r²SCAN+rVV10 with HSE06 band edges gives the Fm-3m cesium fluoride (100)/C2/c LSO(10-1) heterointerface a valence offset (film less substrate) of -0.50 eV and a conduction offset (film less substrate) of 0.33 eV.